Simulation summary

TiSn3SAsSe6 (Cm), close pair / BEEF-vdW (remark: doubtful: it includes the strain energy of another functional's geometry) / pair association energy (negative favors association): -1.051 eV
NaSnF2Br (P21/m) / PET-MAD-S 1.6 (machine-learned potential) (remark: without LO-TO splitting) / maximum zone-center phonon frequency (no LO-TO splitting): 415 cm^-1
RhKTe2(10-10) slab (P-3m1), film 14.1 angstroms in thickness / hybrid DFT (HSE06) (remark: doubtful: it includes the strain energy of another functional's geometry) / surface energy σ: 0.4 J m-2
BaI4 (P-1), (100) surface, 11.5 Å film / hybrid DFT (HSE06) / calculated band gap: 2.2 eV